First-principles data

PET-OMAD-S (machine-learned potential) predicts that ZrTi6PtSi8 in Pm (at 2.5 GPa) has an average volume per atom of 14.6 Å3/atom.
PET-MAD-S 1.6 (machine-learned potential) gives LuAl3C3 in P63/mmc a ΔHf of -0.51 eV per atom.
optB88-vdW gives orthorhombic La₂Co₃ in Cmce, orthorhombic a total magnetic moment per atom of 0.32 μB/atom.
PBEsol predicts that monoclinic ordered MgSe₀.₇₅Te₀.₂₅ in Cm, monoclinic (remark: doubtful) has a harmonic mean of the directional hole effective masses of 0.557 mₑ.